Calculated properties

crystal  system  functional  core-level Mg 2p3/2 binding-energy shift (relative to the substrate's own line) [eV]
bare MgO (100) substrate  surface Mg atom (bonded to 5 O, and to O of the adsorbate; 0.1 Å above the adsorbate-free surface's top heavy atom) beside intact adsorbed MeOH, coverage 0.71 per nm²  PBEsol ΔSCF on r²SCAN+rVV10 geometries  0.58